diamond cubic silicon (Fd-3m), O_i–N_Si, charge -1, C1 symmetry, local vibrational mode: the 2nd highest of 4
functional: DFT-r2SCAN
harmonic wavenumber shift Δν for ¹⁵N-for-¹⁴N substitution at the defect's nitrogen atom: -20.1 cm-1

monoclinic HfO2 (P21/c), Sn on Hf's site next to interstitial H, charge +1, C1 symmetry, local vibrational mode: the 2nd highest of 2, a bend or wag of H across its bond to O
functional: DFT-r2SCAN
harmonic wavenumber shift Δν for ¹⁸O-for-¹⁶O substitution at one oxygen atom 0.98 Å from the defect's hydrogen: -3.1 cm-1

alpha-quartz silica (P3_221), F_O–F_O, charge 0, C1 symmetry, local vibrational mode: the only one, mainly a stretch of Si-F, in a phonon gap
functional: DFT-r2SCAN
remark: its lab check passed, but had no case like this; the structure may be metastable in r2SCAN
Δω_harm (²⁸Si→³⁰Si, one Si at 1.57 Å from defect F): -12.9 cm-1

alpha-gallium nitride, Si_N, charge -1, C3v symmetry, local vibrational mode: the 2nd highest of 2, in a phonon gap
functional: DFT-r2SCAN
remark: its lab check passed, but had no case like this
Δω_harm (²⁸Si→³⁰Si at defect Si): -10.5 cm-1

4H-SiC (P63mc), C on Si's site next to Si on C's site, 4H polytype, charge 0, Cs symmetry, local vibrational mode: the 2nd highest of 4, mostly of atoms other than the defect's C and Si, in a phonon gap
functional: DFT-r2SCAN
remark: its lab check passed, but had no case like this
Δω_harm (¹²C→¹³C at defect C): -0.6 cm-1